First-principles data

- ordered In0.5Ga0.5Se, ultrathin sheet: PBE (remark: doubtful) electron affinity (EA) 3.87 eV
- WSeS (tungsten sulfoselenide), ultrathin sheet: HSE06 (remark: doubtful) electron affinity (EA) 3.10 eV
- InGaAlP3(11-20) surface (space group P3m1), t_film = 6.0 Å: PBE electron affinity (EA) 4.82 eV
- ordered W0.5Mo0.5O2 (space group Cm), ultrathin sheet, number of layers: 2: r²SCAN+D3(BJ) electron affinity (EA) 5.50 eV
- 2H-WTe2 (space group P63/mmc), sheet, 2 layers: r2SCAN electron affinity (EA) 3.62 eV
- Cd3SeTe2 (space group I-4m2), (100) surface, 9.0 Å film: PBEsol electron affinity (EA) 4.06 eV
- Zr2IrAuSn2(11-20) surface (space group R3m), t_film = 4.5 Å: r2SCAN electron affinity (EA) 3.91 eV
- AlB3N2P2 (space group Cm), (010) surface, 4.6 Å film: PBE+D3 electron affinity (EA) 5.01 eV
- NaI (sodium iodide), thin film exposing the (110) face, ≈11-Å-thick layer: PBEsol electron affinity (EA) 2.37 eV
- ferroelectric lithium niobate(11-20) surface, t_film = 10.4 Å: PBE electron affinity (EA) 3.53 eV; vs expt.: LiNbO3 (R3c): electron affinity 1.5 eV
- B2CS (space group R3m), (11-20) surface, 8.7 Å film: LDA electron affinity (EA) 4.18 eV
- rock-salt scandium nitride(001) surface (space group Fm-3m), t_film = 4.5 Å: LDA electron affinity (EA) 3.31 eV
- ordered Hf0.5Ti0.5O2(010) surface (space group P21212), t_film = 5.1 Å: rVV10 electron affinity (EA) 3.98 eV
- WMoS2Se2 (space group Cm), ultrathin sheet, 1L: LDA electron affinity (EA) 4.00 eV
- Janus SnSSe (space group P3m1), ultrathin sheet, 1L: LDA (remark: doubtful) electron affinity (EA) 5.93 eV
- LiAlS2 (lithium aluminum disulfide) (space group P3m1), (11-20) surface, t_film = 7.5 Å: HSE03 electron affinity (EA) 3.22 eV
- zircon (ZrSiO4), (110) surface, t_film = 9.4 Å: HSE06@PBE electron affinity (EA) 2.70 eV
- Mo3SSe3Te2, ultrathin sheet: HSE06@PBE (remark: doubtful) electron affinity (EA) 3.23 eV
- Sn2Ge2SSe3 (space group Pm), sheet, 2 layers: HSE06@PBE (remark: doubtful) electron affinity (EA) 3.84 eV
- Bi3SbTe6 (space group Pm), ultrathin sheet, number of layers: 2: r²SCAN+D3(BJ) (remark: doubtful) electron affinity (EA) 4.27 eV
- Hf4Se4Te3S (space group P3m1), ultrathin sheet, number of layers: 2: r2SCAN (remark: doubtful) electron affinity (EA) 4.99 eV
- Sb2SeTe2 (space group R3m), ultrathin sheet, 1L: optB88-vdW (remark: doubtful) electron affinity (EA) 4.32 eV
- tetragonal hafnium oxide(100) surface, t_film = 8.9 Å: LDA electron affinity (EA) 2.21 eV; vs expt.: HfO2 (phase not stated): electron affinity 2.7 eV
- ordered MgS0.6Te0.4(100) surface (space group I-4m2), t_film = 6.4 Å: PBEsol electron affinity (EA) 3.13 eV